First-principles data

compound, symmetry, case, method, electron affinity [eV]
cubic Zn4Se3S(110), P-43m, "Zn2Se2-terminated, with Zn2SeS beneath, from the bulk band edges", r2SCAN, 4.05